Simulation summary

Crystal  Space group  Theory  Mean density of states in a window of roughly ±0.2 eV centred on EF [states/eV per atom]  Highest spin moment of any atom [μB]  Maximum absolute site-resolved orbital moment m_orb [μB]
CrCuTe4  P2/m  PBEsol+SOC  0.409  2.842  0.003